optB86b-vdW predicts that a 5-layer stack of WS2 in AbA CaC AcA BaB AbA stacking (registry given bottom first, anions in caps) (remark: not checked against measurements) has an interlayer distance between the facing atomic planes of layers 1 and 2 from the bottom of 3.068 angstrom, an interlayer distance between the facing atomic planes of layers 2 and 3 from the bottom of 3.075 angstrom, an interlayer distance between the facing atomic planes of layers 3 and 4 from the bottom of 3.067 angstrom and an interlayer distance between the facing atomic planes of layers 4 and 5 from the bottom of 3.077 angstrom. optB86b-vdW gives a 5-layer stack of BN in Ab Bc Ca Bc Ca stacking (registry given bottom first, anions in caps) (remark: not checked against measurements) an interlayer distance between the facing atomic planes of layers 1 and 2 from the bottom of 3.258 angstrom, an interlayer distance between the facing atomic planes of layers 2 and 3 from the bottom of 3.250 angstrom, an interlayer distance between the facing atomic planes of layers 3 and 4 from the bottom of 3.247 angstrom and an interlayer distance between the facing atomic planes of layers 4 and 5 from the bottom of 3.255 angstrom. LDA predicts that a 3-layer H-MoTe2 slab in the AbA/CaC/AbA configuration (registry given bottom first, anions in caps) (remark: not checked against measurements) has an interlayer distance between the facing atomic planes of layers 1 and 2 from the bottom of 3.339 angstrom and an interlayer distance between the facing atomic planes of layers 2 and 3 from the bottom of 3.339 angstrom. r2SCAN+rVV10 gives a MoSe2/MoSe2/WSe2 trilayer (bottom to top) with AbA CaC AcA stacking (anion positions in capital letters, lowest plane first, strained to remove the lattice mismatch) (remark: not checked against measurements) an interlayer distance between the facing atomic planes of layers 1 and 2 from the bottom of 3.250 angstrom and an interlayer distance between the facing atomic planes of layers 2 and 3 from the bottom of 3.257 angstrom. optB86b-vdW predicts that 4-layer WSe2 with AbA BaB AcA CaC stacking (registry given bottom first, anions in caps) (remark: not checked against measurements) has an interlayer distance between the facing atomic planes of layers 1 and 2 from the bottom of 3.189 angstrom, an interlayer distance between the facing atomic planes of layers 2 and 3 from the bottom of 3.200 angstrom and an interlayer distance between the facing atomic planes of layers 3 and 4 from the bottom of 3.189 angstrom. optB86b-vdW predicts that a 5-layer stack of MoS2 in AbA BaB CbC BcB CbC stacking (registry given bottom first, anions in caps) (remark: not checked against measurements) has an interlayer distance between the facing atomic planes of layers 1 and 2 from the bottom of 3.058 angstrom, an interlayer distance between the facing atomic planes of layers 2 and 3 from the bottom of 3.047 angstrom, an interlayer distance between the facing atomic planes of layers 3 and 4 from the bottom of 3.058 angstrom and an interlayer distance between the facing atomic planes of layers 4 and 5 from the bottom of 3.058 angstrom. rev-vdW-DF2 gives AbA/CaC/AcA/CaC-stacked 4-layer MoSe2 (registry given bottom first, anions in caps) (remark: not checked against measurements) an interlayer distance between the facing atomic planes of layers 1 and 2 from the bottom of 3.156 angstrom, an interlayer distance between the facing atomic planes of layers 2 and 3 from the bottom of 3.165 angstrom and an interlayer distance between the facing atomic planes of layers 3 and 4 from the bottom of 3.163 angstrom. r2SCAN+rVV10 gives a stack of α-In2Se3-type In2S3 (fourfold side down), α-In2Se3-type In2S3 (fourfold side down) and α-In2Se3-type In2S3 (fourfold side up) (bottom to top) in AbBcA BcCaB CbAaC stacking (registry given bottom first, anions in caps) (remark: not checked against measurements; rough, as the gap is nearly or fully closed) an interlayer distance between the facing atomic planes of layers 1 and 2 from the bottom of 2.982 angstrom and an interlayer distance between the facing atomic planes of layers 2 and 3 from the bottom of 2.981 angstrom. LDA predicts that a stack of α-In2Se3 (fourfold side down), α-In2Se3 (fourfold side down) and α-In2Se3 (fourfold side up) (bottom to top) in AbBcA CbBaC AcBbA stacking (registry given bottom first, anions in caps) (remark: not checked against measurements; rough, as the gap is nearly or fully closed) has an interlayer distance between the facing atomic planes of layers 1 and 2 from the bottom of 2.833 angstrom and an interlayer distance between the facing atomic planes of layers 2 and 3 from the bottom of 2.874 angstrom. LDA predicts that bilayer WS2 on monolayer MoS2 with the stacking sequence AbA/CaC/AbA (anion positions in capital letters, lowest plane first, strained to remove the lattice mismatch) (remark: not checked against measurements) has an interlayer distance between the facing atomic planes of layers 1 and 2 from the bottom of 2.912 angstrom and an interlayer distance between the facing atomic planes of layers 2 and 3 from the bottom of 2.941 angstrom. optB86b-vdW predicts that a 4-layer stack of InSe in AbbA CaaC AccA CaaC stacking (registry given bottom first, anions in caps) (remark: not checked against measurements) has an interlayer distance between the facing atomic planes of layers 1 and 2 from the bottom of 3.011 angstrom, an interlayer distance between the facing atomic planes of layers 2 and 3 from the bottom of 3.073 angstrom and an interlayer distance between the facing atomic planes of layers 3 and 4 from the bottom of 3.076 angstrom.